First-principles data

Within PBE, PbGeO3 (space group R3c) is found to have a calculated gap between filled and empty levels of 0.000 eV.
Within r2SCAN+D4, a neutral Al self-interstitial in triclinic Al₅PAs₃Sb (space group No. 1) (30-atom cell, chemical potentials of the pure elements) (remark: doubtful: it includes the strain energy of another functional's geometry) is found to have a formation energy of 3.41 eV.